Calculated properties

Ca3SbP (Pm-3m) by DFT (r2SCAN) → r2SCAN electronic dielectric constant 9.94
B3 AlAs by DFT (r2SCAN) → r2SCAN electronic dielectric constant 8.18 [expt.: electronic permittivity 8.16 (sphalerite, extrapolated to high frequency)]
MgSb₂O₆ (#136) by DFT (r2SCAN) → r2SCAN electronic dielectric constant 3.82
Zn₅TeSe₄ (#82) by DFT (r2SCAN) → r2SCAN electronic dielectric constant 6.72
AgMgGaSe₃ (#8) by DFT (r2SCAN) → r2SCAN electronic dielectric constant 6.31
H₂S (#57) by DFT (r2SCAN) → r2SCAN electronic dielectric constant 2.91